Simulation summary

B6Fe3Y2 (space group Cmmm) by r²SCAN + spin-orbit coupling => magnetic anisotropy constant 0.24 MJ/m³, magnetic anisotropy energy 0.059 meV per magnetic atom
β-Ag2MoO4 (111) covered by hexagonal InGaO3 (0001) by r²SCAN+rVV10 => interface dipole 1.46 eV
Sn2Sb2Te5 (space group P-3m1) by HSE06 + spin-orbit coupling => undoped conductivity over relaxation time (900 K) 2.5 ×10¹⁸ per Ω m s
VIrSi (space group Pnma) by DFT-r2SCAN => quadrupole coupling size (Ir) 144 MHz, highest NQR line (Ir) 78.4 MHz